DFT results

At the r²SCAN+rVV10 level, the band of the Mo-O stretch of O bonded to Mo (one mode per cell) at the reacting site after the step O-H* + O-MoOCl3* → (O)2MoOCl2* + HCl (earlier: MoOCl4 binds at O-H and loses Cl as HCl) on a-SiO2 (4.1 OH/nm²) (1.5 nm² per periodic cell) (remark: one small patch, and a learned potential made the glass; the product may have lower forms) shows a mean length of the stretching bonds of 1.656 Å and a Cartesian force constant between the bond's two atoms (along the bond) of 55.9 eV/Å².